1. amorphous SiO2 with a surface OH density of 4.1 nm⁻², etch step (*O)2SiF2 + SF4(g) → (*O)SiF3 + *OSF3 (SF4 breaking the Si-O back bond; once the site has reacted with 1 HF), at the Si that starts bonded to F at 1.57, F at 1.58, O at 1.59 and O at 1.61 Å, whose 1.61 Å bond breaks, 1.45 nm² cell: r2SCAN+rVV10 (remark: one patch of a glass that a learned potential made; one site of one small amorphous model; the surface is metastable, as it has a lower form) length of the newly formed Si–F bond in the product 1.58 Å, length of the newly formed O–S bond in the product 1.73 Å